DFT results

According to HSE06 + Boltzmann transport with a constant mean free path, MnP-type PdSi (space group Pnma) (r2SCAN structure, axes b < a < c) (remark: not checked against measurements) has a transverse ordinary magnetoresistance Δρ/ρ0 (three-axis mean, B × mean free path = 100 T·nm) of 1.4 %, a transverse ordinary magnetoresistance Δρ/ρ0 (three-axis mean, B × mean free path = 1000 T·nm) of 30 %, an orbital contribution to the longitudinal magnetoresistance at Bλ = 100 T nm, averaged over x, y and z of 0.47 % and an orbital contribution to the longitudinal magnetoresistance at Bλ = 1000 T nm, averaged over x, y and z of 10 %.
At the rev-vdW-DF2 level, a vacancy of Se in free-standing monolayer PdSe2 (pentagonal) shows an equilibrium charge state at midgap of 0.00 e.
At the r2SCAN+rVV10 level, an unsupported (110) nanosheet comprising 2 cationic layers of t-Hf0.5Zr0.5O2 (P42/nmc) (2 O replaced (2 F for each) per 26 Å² surface cell per side, layer-by-layer Hf/Zr ordering, indices of the 3.6 × 3.6 × 5.2 Å bulk cell) (remark: not checked against measurements; the film left that phase as it relaxed, and what it became depends on the search) shows an average surface M–F_2c bond length of 2.11 Å, a Bader partial charge averaged over surface fluorine atoms bridging 2 cations of -0.74 e, an average surface M–O_3c bond length of 2.07 Å and a Bader partial charge averaged over surface oxygen atoms bridging 3 cations of -1.28 e.
At the LAK on r2SCAN geometries level, a Ga atom (with a share of the trapped electrons; neighbours O at 1.90, 1.95 and 1.95 Å; nearest metal Ga at 2.50 Å; 1.09 Å from the defect) at an O vacancy holding one H (charge -1; as H on metal; the missing O was bonded to 2 Ga and 2 Zn; nearest metals Ga at 1.1 Å, Ga at 1.7 Å, Zn at 2.5 Å, Ga at 3.2 Å and Zn at 3.4 Å) in a-Ga-Zn-O (cation ratio Ga:Zn = 2:1) (remark: such values missed their lab check; a learned potential made the glass; metals trap two of the electrons, and in HSE06 such forms are almost never as stable as charge +1; includes a lasting rearrangement of the glass) shows a ⁷¹Ga quadrupole coupling constant (C_Q) of -27.1 MHz and an asymmetry parameter of the nuclear quadrupole interaction of 0.61.
At the RPBE//rev-vdW-DF2 level, the reaction CO* → C* + O* on Si-terminated CoSi2(111) precovered with 16.1 Si per nm² (1.12 nm² surface supercell) shows an ETS − E(gas-phase reactant) of 2.00 eV and a transition-state energy relative to that on the clean surface, both referenced to the gas phase of 0.62 eV.
At the ωB97M-V/C-PCM//B3LYP-D4 level, the wet-etch step in which aqueous HF2⁻ breaks the Ge-O bond of the GeO2 cluster model Ge(OH)3-OGe(OH)3 (1 M etchant, 3 more waters treated explicitly, associative channel) (remark: this method missed its lab check) shows a largest free energy barrier at 25 °C measured from the reactants or any preceding minimum of 17.0 kJ/mol and a log10 of the reaction rate per bond in 1/s from the Eyring equation at 25 °C with 1 M etchant of 9.8.
According to RPBE//rev-vdW-DF2, an adlayer of MoCp on Si-terminated Mo3Si(110) (1.35 nm² surface supercell) (remark: not checked against measurements) has a mean formation energy per adsorbate at 0.7 per nm², against Mo(s), CH4(g) and H2(g) of 5.47 eV, a mean formation energy per adsorbate at 1.5 per nm², against Mo(s), CH4(g) and H2(g) of 5.55 eV, a mean formation energy per adsorbate at 2.2 per nm², against Mo(s), CH4(g) and H2(g) of 5.66 eV, a mean formation energy per adsorbate at 3.0 per nm², against Mo(s), CH4(g) and H2(g) of 6.24 eV and a mean formation energy per adsorbate at 4.4 per nm², against Mo(s), CH4(g) and H2(g) of 6.89 eV.
At the B2GP-PLYP-D3(BJ)//ωB97X-D3(BJ) level, gaseous ReF2 (name: rhenium difluoride) (remark: the doublet is spin-contaminated, so the true gap may differ much) shows an Eel(doublet) − Eel(sextet) of 0.69 eV.
At the LDA level, cubic zinc-blende AlN with 50% of the cations substituted by Cr (no applied stress, one SQS realization with cell contents Al24Cr24N48) (remark: not checked against measurements; a structure wasn't relaxed in its final electronic state; an electronic state is unsure; a structure has almost no gap, so the k-mesh may be too coarse; sensitive to the k-mesh or electronic state) shows a total energy relative to the wurtzite structure of -46.5 meV per formula unit.
According to scalar-relativistic ωB97M-V, an isolated pair of neutral Cl and V atoms (lowest electronic state found, spin-unrestricted) (remark: unlike r2SCAN's) has a number of excess majority-spin electrons at a distance of 1.1 Å of 4, a number of excess majority-spin electrons at a distance of 1.2 Å of 2, a number of excess majority-spin electrons at a distance of 1.3 Å of 2, a number of excess majority-spin electrons at a distance of 1.4 Å of 2, a number of excess majority-spin electrons at a distance of 1.5 Å of 2 and a number of excess majority-spin electrons at a distance of 1.6 Å of 2.
At the PW6B95-D3(BJ)//ωB97X-D3(BJ) level, the reactant complex of the gas-phase ligand exchange Rh(C2H4)2Cp + AlCl3 → Rh(C2H4)2Cl + AlCpCl2 (in the singlet electronic state) (remark: not checked against measurements) shows an enthalpy relative to the separated reactants at 298 K of -119.9 kJ/mol.
According to transition-state theory with Eckart tunneling on PBE0-D3(BJ)//ωB97X-D3(BJ), the gas-phase reaction Hf(N(CH3)2)3Cp + HOSiH2OSiH2OH → Hf(OSiH2OSiH2OH)(N(CH3)2)3 + CpH (path: proton relay through the neighboring OH; second reactant: a molecular model of a pair of neighbouring silanols; surface modeled: silica) (remark: not checked against measurements; the direct proton transfer may be lower) has a log10 of the bimolecular rate constant in cm³/(molecule·s) at 100 °C (high-pressure limit) of -27.5, a log10 of the bimolecular rate constant in cm³/(molecule·s) at 200 °C (high-pressure limit) of -25.5, a log10 of the bimolecular rate constant in cm³/(molecule·s) at 300 °C (high-pressure limit) of -24.2 and a log10 of the bimolecular rate constant in cm³/(molecule·s) at 400 °C (high-pressure limit) of -23.2.